{"compound": "AuAgCa2", "space_group": "Fm-3m", "method": "r²SCAN", "ρ [g cm⁻³]": 6.608, "average distance from each atom to its closest neighbor [Å]": 3.155, "lattice parameter along the a axis [Å]": 7.287, "avg. NN distance at the Ag site (8 neighbors) [Å]": 3.155}
{"compound": "PtTiO4", "space_group": "I4_1md", "method": "HSE", "ρ [g cm⁻³]": 8.050, "average distance from each atom to its closest neighbor [Å]": 1.939, "lattice parameter along the a axis [Å]": 6.469, "unit-cell parameter c [Å]": 6.052, "avg. NN distance at the Ti site (6 neighbors) [Å]": 1.948}
{"compound": "PdV", "space_group": "Pmma", "method": "GGA-PBEsol", "ρ [g cm⁻³]": 9.578, "average distance from each atom to its closest neighbor [Å]": 2.644, "lattice parameter along the a axis [Å]": 4.324, "lattice parameter b [Å]": 2.650, "unit-cell parameter c [Å]": 4.763, "avg. NN distance at the Pd site (12 neighbors) [Å]": 2.686}
{"compound": "La4O4TeS", "space_group": "Cmmm", "method": "r²SCAN", "ρ [g cm⁻³]": 6.108, "average distance from each atom to its closest neighbor [Å]": 2.594, "lattice parameter along the a axis [Å]": 5.732, "lattice parameter b [Å]": 12.89, "unit-cell parameter c [Å]": 5.732, "mean interatomic distance between tellurium and its 22 nearest neighbouring atoms [Å]": 3.796}
{"compound": "TiIrBi", "space_group": "F-43m", "method": "r²SCAN", "ρ [g cm⁻³]": 12.09, "average distance from each atom to its closest neighbor [Å]": 2.716, "lattice parameter along the a axis [Å]": 6.272, "avg. NN distance at the Ir site (8 neighbors) [Å]": 2.716}
{"compound": "GaGd3O", "space_group": "Pm-3m", "system": "uniaxially strained by -2.4% along [001]", "method": "GGA-PBEsol", "remark": "not the ground state", "ρ [g cm⁻³]": 9.050, "average distance from each atom to its closest neighbor [Å]": 2.520, "minimum first-shell distance around Gd [Å]": 2.293, "longest Gd–X distance (X = first-shell neighbor) [Å]": 2.361, "average transverse strain [%]": 0.511}
{"compound": "ZnBe3S3Se", "space_group": "P3m1", "method": "r²SCAN", "ρ [g cm⁻³]": 3.385, "average distance from each atom to its closest neighbor [Å]": 2.156, "lattice parameter along the a axis [Å]": 3.579, "unit-cell parameter c [Å]": 11.83, "avg. NN distance at the Be site (4 neighbors) [Å]": 2.176}
{"compound": "SnPb3S2Se2", "space_group": "R-3m", "method": "HSE", "ρ [g cm⁻³]": 7.285, "average distance from each atom to its closest neighbor [Å]": 3.000, "lattice parameter along the a axis [Å]": 4.264, "unit-cell parameter c [Å]": 41.79, "avg. NN distance at the Sn site (6 neighbors) [Å]": 2.939}
{"compound": "Pb2Cd2S3Te", "space_group": "R3m", "method": "r²SCAN", "ρ [g cm⁻³]": 5.483, "average distance from each atom to its closest neighbor [Å]": 2.701, "lattice parameter along the a axis [Å]": 4.388, "unit-cell parameter c [Å]": 47.01, "avg. NN distance at the Pb site (4 neighbors) [Å]": 2.861}
{"compound": "GeTe", "space_group": "P63/mmc", "observed": "GeTe (R3m): density = 6.14 g/cm³", "method": "r²SCAN", "ρ [g cm⁻³]": 6.107, "average distance from each atom to its closest neighbor [Å]": 3.011, "lattice parameter along the a axis [Å]": 4.158, "unit-cell parameter c [Å]": 7.272, "avg. NN distance at the Ge site (6 neighbors) [Å]": 3.011}
{"compound": "Zn2AgBa", "space_group": "R3m", "method": "r²SCAN", "ρ [g cm⁻³]": 6.090, "average distance from each atom to its closest neighbor [Å]": 2.813, "lattice parameter along the a axis [Å]": 4.512, "unit-cell parameter c [Å]": 17.44, "avg. NN distance at the Ag site (6 neighbors) [Å]": 2.701}
{"compound": "L12 NbRu3", "space_group": "Pm-3m", "system": "-1% uniaxial strain along [001]", "method": "r²SCAN", "ρ [g cm⁻³]": 11.37, "average distance from each atom to its closest neighbor [Å]": 2.729, "minimum first-shell distance around Ru [Å]": 2.729, "longest Ru–X distance (X = first-shell neighbor) [Å]": 2.748, "average transverse strain [%]": 0.363}